First-principles data

ωB97M-V//r2SCAN+rVV10 run on F-terminated m-ZrO2(-111) (18.0 F nm⁻²), reaction Zr(OCH3)* + 3 F* → Zr vacancy + ZrF3(OCH3)(g) at a top Zr atom (originally bonded to 6 F; already out on the surface, 6.4 Å from its lattice site), on a reconstructed surface, cell area 1.33 nm² (remark: not checked against measurements; includes a rearrangement of the surface; the surface has many rebuilt forms, and lower ones may exist; the surface is metastable, as it has a lower form) finished: etch product desorption energy = 2.87 eV
RPBE//r2SCAN+rVV10 run on five-coordinate site of α-AlF3(01-12), reaction Al(PEt3)* + 3 F* → Al vacancy + AlF3(PEt3)(g) at a top Al atom (originally bonded to 5 F), 1.92 nm² slab cell (remark: not checked against measurements) finished: etch product desorption energy = 2.42 eV
RPBE//r2SCAN+rVV10 run on β-ZrF4(100) slab with one ZrF4 unit added, reaction ZrH2* + 2 F* → ZrH2F2(g) at the added Zr atom (originally bonded to 6 F), 1.54 nm² slab cell (remark: not checked against measurements) finished: etch product desorption energy = 0.02 eV
HSE06-D3(BJ)//r2SCAN+rVV10 run on SnF4(001) slab, reaction Sn(CF3COO)3* + F* → Sn vacancy + SnF(CF3COO)3(g) at a top Sn atom (originally bonded to 6 F), 1.65 nm² slab cell (remark: not checked against measurements; a state may be metastable) finished: etch product desorption energy = 2.81 eV